First-principles data

DFT (r2SCAN) predicts that the (010) face of KTlCu2Cl4 (#23) (18.4 Å film) has an ionization potential of 5.91 eV.

WC gives the (110) face of Zr2Ru3PdSi3 (#38) (7.1 Å film) a work function of 4.17 eV.

DFT-PBEsol gives MnNiN2 (#122) a formation energy of -0.21 eV/atom.

DFT (LDA) gives the (110) face of Mg4ZrAg5 (#123) (6.8 Å film) (remark: doubtful) a density of states within about 0.2 eV of the Fermi level of 0.508 states/eV per atom.

hybrid DFT (HSE06) gives the (111) face of L12 ScRh3 (4.5 Å film) a density of states within about 0.2 eV of the Fermi level of 0.985 states/eV per atom.

HSE12s predicts that neutral antisite Au on the Ni sublattice (AuNi) in NiAu2Zn (#123) (32-atom cell) has a density of states within about 0.4 eV of the Fermi level of 0.196 states/eV per atom.

DD-RSH-CAM predicts that LiVN2 (#122) has a calculated widest gap near the Fermi level of 2.458 eV and a calculated gap between filled and empty levels of 2.458 eV.

PET-OMat-S (machine-learned potential) gives Hg substituting for Zn (next to 1 Rh, 9 Ti and 4 Zn) in Ti3RhZn2 (P4mm) (1 in 8) a substitution energy of 0.41 eV.

DFT-PBEsol predicts that ZrTa7Co2Ni2 (Cmm2) has a volume of 15.4 Å³/atom.

r2SCAN-L predicts that the neutral Ga vacancy (VGa) (next to 3 As and 1 P) in Ga3P2As (#31) (24-atom cell, from the pure elements) (remark: doubtful: it includes the strain energy of another functional's geometry) has a formation energy of 3.59 eV.

hybrid DFT (HSE06) predicts that a neutral interstitial C atom (C(i)) in CaRhN (#131) (24-atom cell, from the pure elements) (remark: doubtful: it includes the strain energy of another functional's geometry) has a formation energy of 1.76 eV.

HISS predicts that the (11-20) face of strontium tin oxide (SrSnO3) (#167) (5.8 Å film) has an electron affinity of 2.94 eV.